Ba-doped rock-salt SrO (8 Ba replacing Sr in 16 formula units) (stress-free P1 structure, one SQS configuration, axes of the pseudocubic cell with a ≤ b ≤ c) was studied in GGA-PBEsol (remark: not checked against measurements; includes local shifts around the defects), where its average polar displacement of Sr along a equals 0.004 Å, its mean Sr polar displacement ⟨u_b⟩ equals 0.004 Å, its polar displacement parallel to c averaged over strontium sites equals 0.003 Å and its polarization estimated from nominal ionic charges equals 0.8 μC cm⁻².